a free-standing (011) film of 8 cation layers cut from polar orthorhombic (Pca21) HfO2, polar axis c, with 4 H2O taken up on each face per 37 Å² cell / r2SCAN+rVV10 (remark: not checked against measurements) / mean Bader charge of H2O bound to no cations (at the polarization's negative face) -0.01 e / ⟨d(M–H2O)⟩ for H2O bound to 1 cation on the P− face 2.25 Å / mean Bader charge on H2O bonded to 1 cation at the negative polar face 0.02 e